DFT results

Task: estimate the r²SCAN result for pyrochlore bismuth platinate (remark: has imaginary modes; without LO-TO splitting).
Answer: highest optical phonon frequency at Γ 651 cm^-1

Q: What does r2SCAN+U give for BiMnO(PO4) in P-1 (at 600 K)?
A: The frequency at 50% cumulative lattice thermal conductivity is 39 cm^-1 and the frequency at 90% cumulative lattice thermal conductivity is 234 cm^-1.

Task: estimate the HSE06 + SOC result for Cu2BeGeS4 in I-42m.
Answer: relaxation-time-normalized electrical conductivity of the undoped crystal at 900 K 0.00074 ×10¹⁸ per Ω m s

Task: estimate the r²SCAN result for Ca2Mg2As2O in I4/mmm (at 600 K).
Answer: κ_lat 3.6 W m-1 K-1, κL (isotopically pure) 3.6 W m-1 K-1, κL at 100 nm grain size 3.1 W m-1 K-1, lattice component of thermal diffusivity 1.7 mm²/s, isochoric heat capacity per unit volume 2.12 MJ/(m³ K) and Cv-weighted anharmonic phonon linewidth as % of frequency 3.5

Q: What does r²SCAN give for BaSr11Al4O16F4 in P422?
A: The rms displacement of Ba along c at 298 K is 0.076 Å, the Ba RMS displacement ⊥ c at 298 K is 0.081 Å, the rms displacement of Sr along c at 298 K is 0.082 Å, the Sr RMS displacement ⊥ c at 298 K is 0.085 Å, the rms displacement of Al along c at 298 K is 0.058 Å and the Al RMS displacement ⊥ c at 298 K is 0.070 Å.

Task: estimate the r2SCAN+rVV10 result for Ba2SrAl2P4 in C2/m (remark: without LO-TO splitting).
Answer: highest optical phonon frequency at Γ 443 cm^-1

Q: What does HSE06 + SOC give for mobile electrons in In2TeS4 in I4/m?
A: The peak relaxation-time-normalized power factor at room temperature is 8.9 ×10¹⁰ W/(m K² s), the peak relaxation-time-normalized power factor at 600 K is 22 ×10¹⁰ W/(m K² s) and the peak relaxation-time-normalized power factor at 900 K is 34 ×10¹⁰ W/(m K² s).

Task: estimate the r2SCAN+U result for CaCoFeF6 in P42nm.
Answer: rms displacement of F along c at 298 K 0.103 Å and F RMS displacement ⊥ c at 298 K 0.137 Å